Crystal, Space group, System, Functional, Remark, Result, experiment
orthorhombic Ni₂Co₅Rh, "Pmmn, #59", -, mBEEF, -, density of states N(E) averaged over approximately E_F ± 0.4 eV 0.724 states/eV per atom; spin polarization around the Fermi energy -62.09 %; largest on-site spin moment 1.995 Bohr magnetons, -
tetragonal Al₈Ni, "I4/mmm, #139", "Ga dopant on an Al site (next to 11 Al and 1 Ni), on 1 of 24 sublattice sites", r2SCAN meta-GGA, -, energy of substitution 0.22 eV, -
orthorhombic RhAgCo₆Ir₄, "Fmm2, #42", -, PET-OMat-S (machine-learned potential), -, arithmetic mean of the Voigt and Reuss shear moduli 101.1 GPa; polycrystalline Young's modulus (Hill) 252.8 GPa; largest normal-mode wavenumber at the simulation cell's Brillouin-zone center 245.7 cm^-1; mixing energy relative to Ir₂Co₃Ag and Ir₂Co₃Rh in the Pmm2 structure 16.14 meV atom⁻¹; isotropic Poisson ratio (VRH) 0.250; polycrystalline longitudinal elastic wave velocity v_l 4.633 km/s, -
orthorhombic AlAuCa, "Pnma, #62", "neutral native Au interstitial, 24-atom supercell", r²SCAN+SOC, -, density of states N(E) averaged over approximately E_F ± 0.4 eV 0.412 states/eV per atom, -
tetragonal Cu₈Ru, "I4/mmm, #139", -, HSE12s, -, calculated bandgap energy 0.00 eV, -
orthorhombic Ta₂YN₄, "Cmcm, #63", -, r2SCAN meta-GGA, -, cell parameter a 3.114 Å; length of lattice vector b 10.17 Å; unit-cell parameter c 10.32 Å, -
tetragonal Al₂Ni₅Mn, "I4/mmm, #139", -, MGGAC, -, density of states N(E) averaged over approximately E_F ± 0.4 eV 0.589 states/eV per atom; spin polarization around the Fermi energy -34.72 %; largest on-site spin moment 3.806 Bohr magnetons, -
rhombohedral MoTa₇, "R3̄m, #166", -, PET-OMat-S (machine-learned potential), -, B_0 191 GPa, -
orthorhombic Cu₃Ba₂O₅, "Cmmm, #65", "neutral Cu vacancy (site 2 of 2), 50-atom simulation cell, with respect to the elemental phases", MACE-MPA-0 (machine-learned potential), -, E_f 1.15 eV, -
La2GaAl2Ge, P-6m2, "(11-20) surface, 4.3 Å film", optB88-vdW, -, calculated bandgap energy 0.00 eV, -
orthorhombic TiNaCsO₃, "Cmcm, #63", "P dopant on an O site (6-fold site), on 1 of 18 sublattice sites", HSE06 hybrid DFT, -, energy of substitution 5.62 eV, -
AlB2-type TiB2, P6/mmm, -, r2SCAN meta-GGA, -, density of states N(E) averaged over approximately E_F ± 0.4 eV 0.131 states/eV per atom, -
tetragonal GaNi₂O₄, "I4₁/amd, #141", "Fe dopant on a Ga site, on 1 of 4 sublattice sites", r2SCAN meta-GGA, -, density of states N(E) averaged over approximately E_F ± 0.4 eV 0.430 states/eV per atom; spin polarization around the Fermi energy 96.15 %; total spin magnetic moment of the cell 17 Bohr magnetons; largest on-site spin moment 3.761 Bohr magnetons, -
orthorhombic SnBa₂TeS₆, "Pmn2₁, #31", -, PET-OMat-S (machine-learned potential), -, cell volume per atom 27.6 Å³/atom, -
1T-platinum disulphide, "P3̄m1, #164", -, DD-r²SCANH, -, calculated widest gap in the density of states around E_F 1.072 eV; calculated energy gap between occupied and unoccupied states 1.072 eV, band gap = 0.95 eV (layer-type structure)
monoclinic Sn₃O₄ (tritin tetraoxide), "P2₁/c, #14", "Fe dopant on a Sn site (3-fold site), on 1 of 12 sublattice sites", r²SCAN+rVV10, -, energy of substitution 1.49 eV, -
monoclinic Hg₃SSe₂, "Cc, #9", -, PET-OMAD-S (machine-learned potential), -, elastic-constant Debye temperature T_D 146.6 K, -
tetragonal ordered W₀.₆₂₅Mo₀.₃₇₅, "P4/mmm, #123", "neutral W vacancy (site 1 of 3), 32-atom supercell", DFT (PBEsol), -, density of states N(E) averaged over approximately E_F ± 0.4 eV 0.587 states/eV per atom, -
rhombohedral In₃Se₄, "R3̄m, #166", "Ni dopant on an In site (3-fold site), on 1 of 12 sublattice sites", r²SCAN+rVV10, -, density of states N(E) averaged over approximately E_F ± 0.4 eV 0.139 states/eV per atom; spin polarization around the Fermi energy -14.46 %; largest on-site spin moment 1.318 Bohr magnetons, -
monoclinic Al₃Au₂Ba (110), "C2/m, #12", slab thickness = 8.4 Å, MS0, doubtful: it includes the strain energy of another functional's geometry, surface energy per unit area 0.97 J/m^2, -
Ti4Nb3WCu4, I4mm, -, PET-OMat-S (machine-learned potential), -, E_f -0.09 eV per atom, -
trigonal ordered Sn₀.₁₂₅Ge₀.₆₂₅Si₀.₂₅, "P3m1, #156", -, r2SCAN meta-GGA, -, density of states N(E) averaged over approximately E_F ± 0.4 eV 0.098 states/eV per atom, -
rhombohedral Zn₃RuLa₂, "R3̄m, #166", "neutral La vacancy, 24-atom supercell", vdW-DF-cx, -, density of states N(E) averaged over approximately E_F ± 0.4 eV 0.650 states/eV per atom, -
orthorhombic ZnSbI, "Cmcm, #63", -, r²SCAN+D3(BJ), -, E_f -0.48 eV per atom, -